First-principles data

| Compound | Space group | System | Functional | Result | experiment |
|---|---|---|---|---|---|
| ZrSi2O6 | P-31m | - | r2SCAN meta-GGA | density 4.76 g/cm³; energy above competing phases 126 meV/atom; cohesive energy 6.73 eV/atom | - |
| Sr3BiO5 | C2/c | - | r2SCAN meta-GGA | density 6.02 g/cm³; energy above competing phases 59 meV/atom; cohesive energy 4.82 eV/atom | - |
| ZnSc₂CrO₆ | P2₁/c, No. 14 | - | r²SCAN+U | density 4.82 g/cm³; energy above competing phases 43 meV/atom | - |
| SnSi3 | C2 | - | r2SCAN meta-GGA | density 3.51 g/cm³; energy above competing phases 48 meV/atom; cohesive energy 4.27 eV/atom | - |
| CdFeInTiO₆ | Pmn2₁, No. 31 | - | r²SCAN+U | density 5.85 g/cm³; energy above competing phases 114 meV/atom | - |
| Ba₂Mg₃O₅ | Immm, No. 71 | - | r2SCAN meta-GGA | density 4.82 g/cm³; energy above competing phases 70 meV/atom; cohesive energy 5.16 eV/atom | - |
| W₂O₃ | R3̄c, No. 167 | - | r2SCAN meta-GGA | density 13.06 g/cm³; energy above competing phases 222 meV/atom; cohesive energy 6.56 eV/atom; states at Fermi level 0.08 per eV per atom | - |
| Hf₂CO₂ | P1̄, No. 2 | - | r²SCAN+rVV10 | density 10.94 g/cm³; energy above competing phases 161 meV/atom; cohesive energy 7.96 eV/atom; states at Fermi level 0.06 per eV per atom | - |
| RhMo₂Te₄ | P1, No. 1 | - | r²SCAN+rVV10 | density 7.55 g/cm³; energy above competing phases 21 meV/atom; cohesive energy 4.31 eV/atom | - |
| CuTiTaO₅ | P2₁, No. 4 | - | r2SCAN meta-GGA | density 5.63 g/cm³; energy above competing phases 46 meV/atom; cohesive energy 6.49 eV/atom | - |
| PdGe₂ | Pnnm, No. 58 | - | r2SCAN meta-GGA | density 7.92 g/cm³; energy above competing phases 103 meV/atom; cohesive energy 4.13 eV/atom; states at Fermi level 0.34 per eV per atom | - |
| BiPt₆O₈ | Pm3̄, No. 200 | - | r2SCAN meta-GGA | density 13.00 g/cm³; energy above competing phases 65 meV/atom; cohesive energy 4.55 eV/atom; states at Fermi level 0.24 per eV per atom | - |
| Sn4Si | C2/c | - | r2SCAN meta-GGA | density 5.22 g/cm³; energy above competing phases 77 meV/atom; cohesive energy 3.47 eV/atom; states at Fermi level 0.07 per eV per atom | - |
| Zn₃SnO₅ | Pbcm, No. 57 | - | r²SCAN+rVV10 | density 6.12 g/cm³; energy above competing phases 144 meV/atom; cohesive energy 4.15 eV/atom | - |
| Mg₂Al₂O₅ | Cm, No. 8 | - | r2SCAN meta-GGA | density 3.60 g/cm³; energy above competing phases 43 meV/atom; cohesive energy 5.91 eV/atom | - |
| RbFe₃O₅ | Fm3̄, No. 202 | - | r²SCAN+U | density 3.71 g/cm³; energy above competing phases 148 meV/atom | - |
| GeTeSe | I2₁2₁2₁, No. 24 | - | r²SCAN+rVV10 | density 5.03 g/cm³; energy above competing phases 21 meV/atom; cohesive energy 3.24 eV/atom | GeTeSe (α): density = 5.6 g/cm³ |
| CaGa2WTe6 | P1 | - | r2SCAN meta-GGA | density 5.73 g/cm³; energy above competing phases 94 meV/atom; cohesive energy 3.47 eV/atom; states at Fermi level 0.09 per eV per atom | - |
| CaAl9Sn5 | P3 | - | r2SCAN meta-GGA | density 4.02 g/cm³; cohesive energy 3.35 eV/atom; states at Fermi level 0.343 per eV per atom | - |
| CuPt-ordered InSb₀.₅As₀.₅ | - | - | r²SCAN+rVV10 | density 5.64 g/cm³; energy above competing phases 27 meV/atom; cohesive energy 3.04 eV/atom; states at Fermi level 0.01 per eV per atom | - |
| Ga₆Ge | R3̄m, No. 166 | no spin | r2SCAN meta-GGA | density 5.08 g/cm³; cohesive energy 2.94 eV/atom; states at Fermi level 0.363 per eV per atom | - |
| CrIr2O7 | Cmmm | - | r²SCAN+rVV10 | density 8.30 g/cm³; energy above competing phases 36 meV/atom; cohesive energy 5.14 eV/atom; states at Fermi level 0.29 per eV per atom | - |
| Y2MgO4 | P21/m | - | r2SCAN meta-GGA | density 4.46 g/cm³; energy above competing phases 122 meV/atom; cohesive energy 6.54 eV/atom | - |
| Ag₂BiIO₆ | C2/m, No. 12 | - | r²SCAN+rVV10 | density 8.05 g/cm³; energy above competing phases 29 meV/atom; cohesive energy 3.32 eV/atom | - |
| Zr2Rh3Si4 | Cmce | - | r2SCAN meta-GGA | density 7.44 g/cm³; energy above competing phases -6 meV/atom; cohesive energy 6.15 eV/atom; states at Fermi level 0.32 per eV per atom | - |
| Ti₂CO₂ | Cmmm, No. 65 | - | r²SCAN+rVV10 | density 4.62 g/cm³; energy above competing phases 63 meV/atom; cohesive energy 7.04 eV/atom; states at Fermi level 0.17 per eV per atom | - |
| TiInC | P3m1, No. 156 | - | r2SCAN meta-GGA | density 6.21 g/cm³; energy above competing phases 474 meV/atom; cohesive energy 5.08 eV/atom; states at Fermi level 0.30 per eV per atom | - |
| CoMnO3(OH) | Pc | - | r²SCAN+rVV10 | density 5.47 g/cm³; energy above competing phases 29 meV/atom; cohesive energy 4.77 eV/atom | - |
| FeF₃ | Cmcm, No. 63 | - | r²SCAN+U | density 4.09 g/cm³; energy above competing phases 130 meV/atom | FeF3 (D0_12, R-3c): density = 3.52 g/cm³ |
| CaCuNiTe₃ | P3, No. 143 | - | r2SCAN meta-GGA | density 5.84 g/cm³; energy above competing phases 76 meV/atom; cohesive energy 3.59 eV/atom; states at Fermi level 0.35 per eV per atom | - |
| Si₂CO₂ | Pnma, No. 62 | - | r²SCAN+rVV10 | density 2.96 g/cm³; energy above competing phases 76 meV/atom; cohesive energy 6.49 eV/atom | - |
| Zn₂OS | P3, No. 143 | - | r²SCAN+rVV10 | density 4.84 g/cm³; energy above competing phases 57 meV/atom; cohesive energy 3.59 eV/atom | - |